Calculated properties

- CuAgB2S2Se2 in C2, #5, (010) in-plane biaxial strain of +1.6%: PBEsol wavenumber of the lowest-lying optical phonon at the Brillouin zone centre (negative if imaginary) 33.26 1/cm, average ε_∞ 9.226, static refractive index n(0) averaged over directions 3.037
- Lu2InSn3O6 in C2/m, -2% biaxial strain in the (010) plane: PBEsol wavenumber of the lowest-lying optical phonon at the Brillouin zone centre (negative if imaginary) 38.95 1/cm
- BaHfS3 in C2/m: PBEsol wavenumber of the lowest-lying optical phonon at the Brillouin zone centre (negative if imaginary) 18.37 1/cm
- Heusler MnPd2In, at p = 10 GPa: PBEsol wavenumber of the lowest-lying optical phonon at the Brillouin zone centre (negative if imaginary) 142.3 1/cm
- YNbS4 in P2/c: HSE06 wavenumber of the lowest-lying optical phonon at the Brillouin zone centre (negative if imaginary) 84.17 1/cm
- CaRu2Sb2 in I4/mmm: WC wavenumber of the lowest-lying optical phonon at the Brillouin zone centre (negative if imaginary) 92.12 1/cm
- Al2PAs in P-4m2, at 2 GPa: r2SCAN wavenumber of the lowest-lying optical phonon at the Brillouin zone centre (negative if imaginary) 127.0 1/cm, orientation-averaged phonon thermal conductivity at 300 K 68.12 W/(m K), phonon thermal conductivity perpendicular to the c-axis at 300 K 72.36 W/(m K), lattice thermal conductivity parallel to c (300 K) 59.66 W/(m K), directionally averaged lattice thermal conductivity at 300 K without isotope scattering 68.12 W/(m K)
- La2MgZnN in P4/mmm, at 1.5 GPa: HISS wavenumber of the lowest-lying optical phonon at the Brillouin zone centre (negative if imaginary) -104.7 1/cm
- ZnInAl in P4/nmm, #129: HSE06 wavenumber of the lowest-lying optical phonon at the Brillouin zone centre (negative if imaginary) 38.39 1/cm
- Y3AuZn2 in P-3m1, #164: HSE06 wavenumber of the lowest-lying optical phonon at the Brillouin zone centre (negative if imaginary) 46.89 1/cm
- YGaAl2N4 in Pmm2, #25, under uniaxial strain of +1.2% in the [010] direction: MACE-MPA-0+D3(BJ) (machine-learned potential) wavenumber of the lowest-lying optical phonon at the Brillouin zone centre (negative if imaginary) 105.3 1/cm
- PtAsTe in Pmn21, #31: MACE-MPA-0 (machine-learned potential) wavenumber of the lowest-lying optical phonon at the Brillouin zone centre (negative if imaginary) 63.43 1/cm
- orthorhombic CsPbBr3, uniaxial [100] strain of +2.4%, laterally clamped: PBEsol wavenumber of the lowest-lying optical phonon at the Brillouin zone centre (negative if imaginary) 17.53 1/cm, average ε_∞ 3.993, static refractive index n(0) averaged over directions 1.998
- ordered Cs1.5Na0.5Mo0.5W0.5O4 in P3m1, #156: PBEsol wavenumber of the lowest-lying optical phonon at the Brillouin zone centre (negative if imaginary) 27.45 1/cm
- rock-salt HfN in Fm-3m, #225, under +1.8% shear between [001] and [110]: PBEsol wavenumber of the lowest-lying optical phonon at the Brillouin zone centre (negative if imaginary) 510.7 1/cm
- CsCl-type TiCo, under +6.75% shear between [001] and [110]: PET-OMat-S (machine-learned potential) wavenumber of the lowest-lying optical phonon at the Brillouin zone centre (negative if imaginary) 201.8 1/cm
- NbReSe2Te2 in P3m1, #156: r2SCAN+rVV10 wavenumber of the lowest-lying optical phonon at the Brillouin zone centre (negative if imaginary) 23.20 1/cm
- Cu2Al3 in P-3m1: LDA wavenumber of the lowest-lying optical phonon at the Brillouin zone centre (negative if imaginary) 134.8 1/cm
- AgCuAl2S4 in I-4, #82: PBEsol wavenumber of the lowest-lying optical phonon at the Brillouin zone centre (negative if imaginary) 54.17 1/cm, average ε_∞ 6.608, phonon thermal conductivity perpendicular to the c-axis at 300 K 2.785 W/(m K), static refractive index n(0) averaged over directions 2.571
- YSi in Cmcm, #63, in the unit cell of LuSi: HSE06 wavenumber of the lowest-lying optical phonon at the Brillouin zone centre (negative if imaginary) 169.4 1/cm
- SrAlF6 in Fm-3m, #225, in the unit cell of CaAlF6: HSEsol wavenumber of the lowest-lying optical phonon at the Brillouin zone centre (negative if imaginary) -99.74 1/cm
- ScTiPd2 in P4/mmm, #123: PET-OMat-S (machine-learned potential) wavenumber of the lowest-lying optical phonon at the Brillouin zone centre (negative if imaginary) 86.76 1/cm
- chromatite (CaCrO4), at p = 10 GPa: PBEsol wavenumber of the lowest-lying optical phonon at the Brillouin zone centre (negative if imaginary) -87.56 1/cm
- BaAu2P4 in Fddd, #70: r2SCAN wavenumber of the lowest-lying optical phonon at the Brillouin zone centre (negative if imaginary) 21.22 1/cm